Calculated properties

Calculations on cubic CLu₃Sn [Pm-3m] with r²SCAN yield an unscreened plasma frequency of 3.4 eV, a root mean square electron velocity on the Fermi surface of 0.48 ×10⁶ m/s, a N_↑(EF) + N_↓(EF) of 0.42 per eV per atom, a dimensionless electron–phonon coupling (EPC) strength λ of 0.28, a λtr of 0.32 and a median phonon energy weighted by α_tr²F(ω)/ω of 12 meV.